* Co3Al4 (R3m): SevenNet-l3i5 (machine-learned potential) c44 43.18 GPa, Hill-averaged Poisson ratio 0.367, vL (polycrystal) 6.311 km s⁻¹, aggregate shear-wave velocity VS 2.893 km s⁻¹, elastic Debye temperature θD 408.7 K
* TlAsTe2 (R3m): PET-OMat-S (machine-learned potential) c44 16.78 GPa, Hill-averaged Poisson ratio 0.304, vL (polycrystal) 2.683 km s⁻¹, aggregate shear-wave velocity VS 1.423 km s⁻¹, elastic Debye temperature θD 150.0 K
* In2ZnTi (P4/mmm): PET-OMat-S (machine-learned potential) c44 40.76 GPa, Hill-averaged Poisson ratio 0.283
* Ti2Co5Ag3 (P3m1): PET-OMat-S (machine-learned potential) c44 35.04 GPa, Hill-averaged Poisson ratio 0.368
* MgAu2ZnAl (P3m1): PET-OMat-S (machine-learned potential) c44 16.63 GPa, Hill-averaged Poisson ratio 0.352, vL (polycrystal) 3.669 km s⁻¹, aggregate shear-wave velocity VS 1.751 km s⁻¹, elastic Debye temperature θD 221.2 K
* YInSe3 (R3m): PET-MAD-S 1.6+D3(BJ) (machine-learned potential) c44 12.45 GPa, Hill-averaged Poisson ratio 0.272
* Zr3Al4O12 (R-3): SevenNet-l3i5 (machine-learned potential) c44 107.0 GPa, ω_max(Γ) of the simulation cell 772.2 cm-1, Hill-averaged Poisson ratio 0.295, vL (polycrystal) 8.517 km s⁻¹, aggregate shear-wave velocity VS 4.594 km s⁻¹, elastic Debye temperature θD 690.7 K
* In5NiRh4 (P4/mmm): MACE-MPA-0 (machine-learned potential) c44 70.81 GPa, Hill-averaged Poisson ratio 0.355, vL (polycrystal) 4.334 km s⁻¹, aggregate shear-wave velocity VS 2.053 km s⁻¹, elastic Debye temperature θD 269.0 K